DFT results

zincblende GeC in F-43m was studied in r2SCAN meta-GGA, where its shear modulus (VRH average) equals 161.5 GPa, its Hill-averaged Young's modulus equals 377.4 GPa, its ΔE_mix vs. Fd-3m C and Fd-3m Ge equals 311.8 meV per atom, its polycrystalline Poisson's ratio ν (Hill average) equals 0.168, its longitudinal sound velocity vl (polycrystalline) equals 8.293 km/s and its transverse sound velocity vt of the polycrystalline aggregate equals 5.237 km/s.